Simulation summary

compound & case & theory & remark & Mo-Cl distance in the transition state (breaking bond) [Å] & magnitude of the transition state's imaginary frequency (rigid slab) [cm-1] & net Bader charge on the adsorbate in the transition state [e] & zero-point correction to the forward barrier [eV] \\
\hline
MoO2Cl2* → MoO2Cl* + Cl* on Si-terminated Mo3Si(110) with 7.4 Cl nm⁻² preadsorbed & supercell area of 1.35 nm² & rev-vdW-DF2 & the barrier may be too high, as the path starts above the reactants' lowest state; the layer rearranges into a higher form than its reference, and a lower one may exist; the saddle is mainly another motion than the bond's breaking & 2.38 & 50 & -2.38 & -0.02 \\